When MoTi3Si4 [Pmmm] ((010) biaxial strain, ε = -1.5%) is calculated with DFT (PBEsol) (remark: doubtful), the strain energy per atom is 6.801 meV/atom.

We ran PBE+D3(BJ) on α-AlCuCl4 (+0.5% [001] uniaxial strain) and found that its strain energy per atom is 0.020 meV/atom and its uniaxial normal stress (compression negative) is 0.078 GPa.

We ran SevenNet-0 (machine-learned potential) on cubic TiSrO3 [Pm-3m] (-1.2% [111] uniaxial strain) and found that its strain energy per atom is 1.364 meV/atom and its uniaxial normal stress (compression negative) is -2.977 GPa.

When Ga2In2SSe3 [P3m1] (+4.5% biaxial strain in (0001), no Poisson relaxation) is calculated with PET-OMat-S+D3(BJ) (machine-learned potential), the strain energy per atom is 30.41 meV/atom and the avg. in-plane stress (+ = tension) is 3.744 GPa.

We ran DFT-LDA on Sn2PbSi [Pmm2] (-0.75% biaxial strain in the (001) plane) and found that its strain energy per atom is 0.872 meV/atom and its avg. in-plane stress (+ = tension) is -0.632 GPa.

We ran PET-OMAD-S (machine-learned potential) on δ-MoN [P6_3mc] (-1.5% biaxial strain in (0001), no Poisson relaxation) and found that its strain energy per atom is 10.13 meV/atom and its avg. in-plane stress (+ = tension) is -11.48 GPa.

We ran DFT (PBEsol) on Ta3WMo4N4 [P4mm] (+1.5% biaxial strain in the (001) plane, other dimensions held) (remark: doubtful) and found that its strain energy per atom is 13.02 meV/atom.

When Ba2ZrTiO6 [Fm-3m] (-1% uniaxial strain along [110]) is calculated with PET-OMAD-S (machine-learned potential), the strain energy per atom is 1.031 meV/atom and the uniaxial normal stress (compression negative) is -2.473 GPa.

We ran DFT (PBE) on wurtzite ZnS [P63mc] (+1.2% biaxial strain in the (0001) plane) and found that its strain energy per atom is 2.271 meV/atom and its avg. in-plane stress (+ = tension) is 1.655 GPa.

We ran PET-OMAD-S (machine-learned potential) on ordered Zr0.5Ti0.5O2 [Cmmm] ((100) biaxial strain, ε = +0.8%) and found that its strain energy per atom is 2.270 meV/atom and its avg. in-plane stress (+ = tension) is 3.908 GPa.

We ran DFT-LDA on cristobalite-like GeSe2 [I-42d] (-2.4% [100] uniaxial strain) (remark: doubtful: it includes the strain energy of another functional's geometry) and found that its strain energy per atom is -3.284 meV/atom.

We ran MACE-MPA-0 (machine-learned potential) on MnCd3As2I2 [P3m1] (-1% [1-100] uniaxial strain) and found that its strain energy per atom is 0.324 meV/atom and its uniaxial normal stress (compression negative) is -0.306 GPa.

We ran PET-OMat-S (machine-learned potential) on ordered CdTe0.5Se0.5 [P-4m2] ((110) biaxial strain, ε = -2.4%) and found that its strain energy per atom is 5.027 meV/atom and its avg. in-plane stress (+ = tension) is -1.017 GPa.

When MoWS2Se2 [P3m1] ((0001) biaxial strain, ε = -1.2%) is calculated with GFN1-xTB (tight binding), the strain energy per atom is 3.207 meV/atom and the avg. in-plane stress (+ = tension) is -2.397 GPa.

We ran DFT (PBE) on MoTi [Cmmm] (+3% [001] uniaxial strain) (remark: doubtful) and found that its strain energy per atom is 6.780 meV/atom.

When Ti2CaPbO6 [R3m] ((0001) biaxial strain, ε = -1%) is calculated with PET-MAD-S 1.6 (machine-learned potential), the strain energy per atom is 2.466 meV/atom and the avg. in-plane stress (+ = tension) is -3.362 GPa.

We ran DFT (PBEsol) on a 2D slab of B2PN (-3% in-plane biaxial strain) and found that its strain energy per atom is 53.73 meV/atom and its mean normal membrane stress (tension positive) is -8.609 N/m.

When Ni3PSn2Cl [R3m] (+2% [11-20] uniaxial strain) is calculated with PET-OMat-S (machine-learned potential), the strain energy per atom is 1.362 meV/atom and the uniaxial normal stress (compression negative) is 1.265 GPa.

We ran PET-OMat-S (machine-learned potential) on ordered Hf0.75Ti0.25O2 [Immm] (ε = +3% along [100], all other strain components zero) and found that its strain energy per atom is 15.07 meV/atom and its uniaxial normal stress (compression negative) is 12.80 GPa.

We ran DFT (PBEsol) on Au3Ag3Sn2 [Pmm2] (+1.6% uniaxial strain along [010]) and found that its strain energy per atom is 1.364 meV/atom and its uniaxial normal stress (compression negative) is 1.515 GPa.

We ran DFT-LDA on rhombohedral graphite (C) [R-3m] ((0001) biaxial strain, ε = -1%) and found that its strain energy per atom is 8.924 meV/atom and its avg. in-plane stress (+ = tension) is -14.27 GPa.

We ran SevenNet-l3i5 (machine-learned potential) on Ni3PdSi4 [Pm] (-1.2% [001] uniaxial strain) and found that its strain energy per atom is 0.502 meV/atom and its uniaxial normal stress (compression negative) is -1.010 GPa.

When SnCu2Au [Pmmn] (under +2.25% shear between [001] and [010]) is calculated with PET-OMAD-S (machine-learned potential), the strain energy per atom is 0.732 meV/atom and the shearing stress (τ) is 0.387 GPa.

When In6Se7 [P2_1/m] (+1.6% [010] uniaxial strain) is calculated with PET-OMat-S (machine-learned potential), the strain energy per atom is 1.094 meV/atom and the uniaxial normal stress (compression negative) is 0.795 GPa.

When Hg5S2Se2Te [Imm2] (under +3% shear between [010] and [100]) is calculated with DFT (PBEsol), the strain energy per atom is 0.601 meV/atom and the shearing stress (τ) is 0.229 GPa.

When h-BN [P6_3/mmc] (ε = +3% along [1-100], all other strain components zero) is calculated with GFN1-xTB (tight binding), the strain energy per atom is 20.62 meV/atom and the uniaxial normal stress (compression negative) is 23.32 GPa.

When fluorite-type CoSi2 [Fm-3m] (+1.6% biaxial strain in (001), no Poisson relaxation) is calculated with GFN1-xTB (tight binding), the strain energy per atom is 7.736 meV/atom and the avg. in-plane stress (+ = tension) is 5.321 GPa.

When Nb2TaN3 [R32] ((0001) biaxial strain, ε = -3%) is calculated with PET-MAD-S 1.6 (machine-learned potential), the strain energy per atom is 41.27 meV/atom and the avg. in-plane stress (+ = tension) is -21.12 GPa.

We ran DFT (PBEsol) on monoclinic HfO2 ((010) biaxial strain, ε = +1%) and found that its strain energy per atom is 1.725 meV/atom and its avg. in-plane stress (+ = tension) is 2.727 GPa.

We ran MACE-MPA-0 (machine-learned potential) on TaSiC2 [P3m1] (+4.5% biaxial strain in the (0001) plane, other dimensions held) and found that its strain energy per atom is 53.26 meV/atom and its avg. in-plane stress (+ = tension) is 13.56 GPa.

We ran DFT (PBEsol) on Ga3P2As [P-4m2] (+2.25% uniaxial strain along [100], other dimensions held) and found that its strain energy per atom is 4.649 meV/atom and its uniaxial normal stress (compression negative) is 3.280 GPa.

When SrMnSbF [P4/nmm] (+1.5% biaxial strain in the (001) plane) is calculated with PET-OMat-S (machine-learned potential) (remark: doubtful: it relaxed to a cell whose proportions differ from the given one's by over 8%), the strain energy per atom is 3.373 meV/atom and the avg. in-plane stress (+ = tension) is 1.393 GPa.